Simulation summary

* Pb2Sn2S3Se (Pm, No. 6): HSE calculated gap between filled and empty levels 0.180 eV
* SrPdNiGa5 (010) surface (Imm2, No. 44), 14.2 Å thick film: HSE12s density of states within about 0.2 eV of the Fermi level 0.350 states/eV per atom
* Mg2Sc2Au3Zn (P-4m2), Ag substituting for Mg, 1 in 8: HSE (remark: doubtful: it includes the strain energy of another functional's geometry) substitution energy 0.70 eV
* MnRhSb (110) surface (F-43m, No. 216), 6.4 Å thick film: r²SCAN (remark: doubtful) spin polarisation near the Fermi level 10.72 %
* BaCaZnSb2 (Cmc21), neutral Zn vacancy, 30-atom cell, from the pure elements: HSE (remark: doubtful: it includes the strain energy of another functional's geometry) formation energy 2.01 eV
* Rh4Pt (I4/m, No. 87): r2SCAN+SOC (remark: doubtful: it includes the strain energy of another functional's geometry) formation energy -0.02 eV/atom
* Y2HfZrN4 (P2/m), neutral Hf-on-Zr antisite, 64-atom cell: r²SCAN mean outward shift of the defect site's first shell of neighbours -0.031 Å, largest shift of a host atom 0.031 Å
* chalcopyrite copper aluminum sulfide, Sn substitutional on Cu, sublattice concentration 1/10: HSE calculated widest gap near the Fermi level 1.610 eV, calculated gap between filled and empty levels 0.304 eV, net spin moment of the cell 1 μB, largest spin moment on one atom 0.245 μB [measured: undoped CuAlS2 (chalcopyrite, I-42d): band gap 3.5 eV (298 K)]